Calculated properties

Q: What does r²SCAN+rVV10 give for a single adatom of Ru at a step of type A (square microfacet) on Mg(0001) (remark: the adatom is metastable, as it's lower once it enters or rearranges the surface)?
A: The distance to the nearest Mg atom (at the step's foot) is 2.51 Å and the magnitude of its Hirshfeld spin moment (at the step's foot) is 0.97 μB.